Simulation summary

Formula & System & Theory & Remark & Preferred charge state in the p-type limit (Fermi level at the InAs VBM) [e] & q(E$_F$ = E$_{CBM}$), InAs [e] \\
\hline
As vacancy near the Al$_2$O$_3$/In-terminated InAs(001) interface & at 2.0 Å into InAs off interface 1, the cation-terminated InAs (001) upper face bordering Al$_2$O$_3$, with bonds to 4 In & HISS & one site in one model; shallow levels aren't counted; a nearby site is lower; a lower state of another sort isn't counted; includes a wider rearrangement of the stack; the defect moves or rebonds away from this site & 3 & 1 \\